First-principles data

Crystal  Symmetry  Case  Method  Remark  Result
As2 Se1 Te2  R-3m  -  r²SCAN+D4  -  frequency of the lowest Γ-point optical mode 51 cm⁻¹; highest Γ-point phonon frequency including LO–TO splitting 224 cm⁻¹; out-of-plane static relative permittivity ε_r 20.92
Janus SnSeS  P3m1  -  r²SCAN+rVV10  -  volume per atom 24.7 Å3/atom
Al4 As3 Sb1  P-43m  bands: hse06, direction: fastest, kelvin: 300, field: 100, length: 50, deformation: 0.5  ensemble Monte Carlo (on r²SCAN's valleys corrected by HSE06, with an input set by hand)  with an input chosen by hand  electron v_d,max 1.73 10⁷ cm/s; applied field needed to bring electrons to 90% of their highest drift velocity 22 kV/cm; electron drift velocity reduction from E_peak to 2E_peak 19 %; electron drift velocity v_d at E = 100 kV/cm 1.22 10⁷ cm/s; mean electron energy ⟨E⟩ (F = 100 kV/cm) 1.013 eV; transient electron drift velocity averaged over the initial 50 nm at 100 kV/cm 2.60 10⁷ cm/s
Ag2 Hg1 Si1 Te4  I-4  -  r²SCAN+rVV10  -  G 14 GPa; modulus of elasticity in tension 38 GPa
CoZnGa  P4/nmm  -  DFT-r2SCAN  -  G 48 GPa; modulus of elasticity in tension 130 GPa
Bi2NiO6  P42/mnm  -  r²SCANh  the magnetic order is undecided  largest site-resolved magnetic moment 1.68 Bohr magnetons; magnetization 0.00 T
Mn2 Ta3  I4/mmm  j: 1.5, double counting: fixed, bands: r2scan, kelvin: 600  r²SCAN+DMFT at 600 K with J = 1.5 eV and a fixed double counting  with mostly assumed scattering  electronic contribution to the thermal conductivity of the paramagnetic phase at 600 K (DMFT) 28.2 W/(m·K)
Dy1 Na1 S2  R-3m  -  DFT-HSE06  4f levels left out  computed minimum direct band gap 4.05 eV
As1 Cd1 P1 Si1  I212121  -  a model fitted to full electron-phonon transport (PBEsol, on bands fitted to HSE06's, with spin-orbit coupling)  -  optimised power factor S²σ for hole doping (directional mean, model calibrated on full matrix elements) 12 μW/(cm K²)
orthorhombic Y2W3O12  Pbcn  -  DFT-r2SCAN  -  computed band gap E_g 5.09 eV
spinel Ni2CoO4  Fd-3m  wavelength: 633, thickness: 10  DFT-r2SCAN  -  α_sol (flat surface) 64 %; T_vis (daylight, 10 nm thick film) 52 %; hyperbolic window width ΔE 0.00 eV; reflectance difference between polarizations at 633 nm 0 points
Pd2 Sn2 Sr1  P21/m  -  DFT-r2SCAN  -  volume per atom 23.3 Å3/atom